Simulation summary

NaSc₂BiO₆ [R3, #146] by HISS -> calculated Eg^dir 3.979 eV
bcc TeF6 [Im-3m] by DD-RSH-CAM -> calculated Eg^dir 13.34 eV
AlBN₂ [R3m, #160], +2% equibiaxial strain in (0001) by DD-PBE0 -> calculated Eg^dir 5.687 eV
InScO₃ [Imma, #74] by HSE06 -> calculated Eg^dir 2.990 eV
CaS₂O₆ [R3, #146] by optB88-vdW -> calculated Eg^dir 5.097 eV
CsK2TlCl4 [P2/m], +1.6% biaxial strain in the (001) plane by HISS -> calculated Eg^dir 5.577 eV, elastic strain energy 1.191 meV/atom, mean in-plane normal stress in the tension-positive convention 0.341 GPa
Sn₂STeSe₂ [Cm, #8] by DD-RSH-CAM -> calculated Eg^dir 2.532 eV
rhombohedral KNbO₃, -2% equibiaxial strain in (0001) by r2SCAN -> calculated Eg^dir 3.453 eV
LuInS₂ [R3m, #160], in the unit cell of LuInSe₂ by PBEsol -> calculated Eg^dir 1.960 eV
MgAgVO₄ [I-4, #82] by MN15-L -> calculated Eg^dir 2.802 eV
Li₄SSe [R-3m, #166] by HSE06 -> calculated Eg^dir 4.559 eV
In₃AlSb₄ [P-4m2, #115] by PBEsol (remark: doubtful: the gap is so narrow that the bands may be crossed or inverted) -> calculated Eg^dir 0.044 eV
Ga₂Al₃As₅ [Cm, #8], at a pressure of 1 GPa by HSE06 -> calculated Eg^dir 2.343 eV
RbSrSb [P4/nmm, #129], in the unit cell of RbSrAs by HSE06 -> calculated Eg^dir 2.203 eV
Mg₂HgZn₂Se₅ [R3m, #160], +3% uniaxial strain parallel to [11-20] by HSE06 -> calculated Eg^dir 1.385 eV, elastic strain energy 3.861 meV/atom, σ_uniaxial (tensile > 0) 1.597 GPa
Fr₂CsH₃ [I4/mmm, #139] by HSE06 -> calculated Eg^dir 2.935 eV